Calculated properties

formula	symmetry	case	method	remark	result	measured
Fr2VBr6	Fm-3m	Ga substituting for V, 1 in 4	DFT (PBEsol)	-	substitutional energy 1.0 eV	-
Ge4SSe2Te	-	atomically thin sheet	DFT (PBEsol)	-	EA 3.5 eV	-
Pb2Sn4SSe5	P1, no. 1	I_Se (site 3 of 5), sublattice concentration 1/10	PET-OMAD-S (machine-learned potential)	-	substitutional energy 0.3 eV	-
AcAt3	P63/m	(0001) surface, 7.4 Å film	sX-LDA	-	VBM depth below vacuum 6.4 eV	-
MgCu2In	Fm-3m	(110) surface, 6.6 Å film	DFT-LDA	doubtful	average DOS within approximately ±0.2 eV of the Fermi level 0.402 states/eV per atom	-
beta-GaSe	P63/mmc	-	r²SCAN+rVV10	-	lattice parameter along the a axis 3.755 Å; c 16.18 Å	a = 3.755 Å (β (GaS type), β assignment uncertain)
KZrF5	Immm, no. 71	(0 0 1) surface, 9.1 Å slab	hybrid DFT (HSE06)	-	VBM depth below vacuum 11.1 eV	-
Sc5Ge2Te2	Cmce, no. 64	Si_Ge, sublattice concentration 1/8	DFT-LDA	-	average DOS within approximately ±0.4 eV of the Fermi level 0.829 states/eV per atom	-
CaLaAuCu	F-43m, no. 216	-	DFT (PBEsol)	-	lattice parameter along the a axis 7.197 Å	-
Ga4N3As	Cm, no. 8	(0 1 0) surface, 5.0 Å slab	HSEsol	-	calculated minimum vertical band gap 1.789 eV	-
In5Al3P3As5	Pm, no. 6	Te_As (site 5 of 5), sublattice concentration 1/10	r²SCAN+SOC	doubtful: it includes the strain energy of another functional's geometry	substitutional energy 1.2 eV	-
Ta5WAl2C4	P-3m1, no. 164	neutral V_Ta (site 3 of 3), 48-atom simulation cell	vdW-DF-cx	-	average DOS within approximately ±0.4 eV of the Fermi level 0.365 states/eV per atom	-
LaCuO3	Ama2, no. 40	-	DFT (PBEsol)	-	electron effective mass 2.75 m0	-
La3Rh2C2N3	I4/mmm	O substituting for C, 1 in 10	DFT (r2SCAN)	-	average DOS within approximately ±0.4 eV of the Fermi level 0.266 states/eV per atom	-
titanium monosulphide	P6_3/mmc, no. 194	Au_Ti, sublattice concentration 1/18	DFT (PBEsol)	-	substitutional energy 4.4 eV	-
NaAg2Cl3	I4/mmm	(100) surface, 3.9 Å film	DFT (PBEsol)	-	calculated minimum vertical band gap 2.188 eV	-
delafossite copper indium oxide	R-3m, no. 166	Pd_In, sublattice concentration 1/7	hybrid DFT (HSE06)	-	calculated highest occupied to lowest unoccupied eigenvalue gap 1.155 eV; total spin magnetic moment of the cell 1 Bohr magnetons; max. atomic spin moment m_s 0.612 Bohr magnetons	-
RuRh	-	film with its surfaces parallel to the (10-11) planes, t_film ≈ 9 Å, surface ∥ parent {20-21}_hex	hybrid DFT (HSE06)	-	average DOS within approximately ±0.2 eV of the Fermi level 0.904 states/eV per atom	-
Sc5Bi	Cmmm	-	GAM	doubtful: it includes the strain energy of another functional's geometry	ΔE_f -0.1 eV per atom	-
Ga6PAs2Sb3	Cm, no. 8	-	hybrid DFT (HSE06)	-	calculated maximum gap around the Fermi energy 0.663 eV; calculated highest occupied to lowest unoccupied eigenvalue gap 0.663 eV	-
lithium metaniobate	Pm, no. 6	N_O (2-fold site), sublattice concentration 1/18	N12	-	total spin magnetic moment of the cell 1 Bohr magnetons; max. atomic spin moment m_s 0.569 Bohr magnetons	-
NbW6Mo	P4/mmm	neutral W vacancy (site 3 of 3), 32-atom cell, from the pure elements	r²SCAN+SOC	doubtful: it includes the strain energy of another functional's geometry	formation energy 3.8 eV	-
Bi3SbSe8	P1, no. 1	-	HSE06+D3	doubtful	ΔH_mix relative to SbSe2 (C2/m) and BiSe2 (C2/m) 0.973 meV atom⁻¹	-
CoPtCu2	I-4m2, no. 119	(1 0 0) surface, 5.5 Å slab	DFT (r2SCAN)	-	total magnetic moment per atom 0.6 μB/atom	-